Computed values

| Formula | Symmetry | Theory | Result |
|---|---|---|---|
| ZrNiZn | P$\bar{6}$2m | r²SCAN | mean Bader basin volume (Zr) 14.2 Å³; mean Bader basin volume (Ni) 16.7 Å³; mean Bader basin volume (Zn) 15.3 Å³ |
| RbNaO | P4/nmm | r²SCAN | electron mass (in the ab plane) 0.35 m_e; electron mass (along c) 0.36 m_e |